Formula & System & Method & Remark & Shortest Ti-Cu distance [Å] & Bader charge of the Ti solute [e] & Expansion normal to the boundary, relative to the clean one [Å] \\
\hline
Ti at the Σ3(111)[1-10] coherent twin boundary in fcc Cu & substitutional at Cu site, 6.02 solute atoms/nm² & r2SCAN & the solute's site lies off the boundary plane & 2.53 & 1.37 & 0.14 \\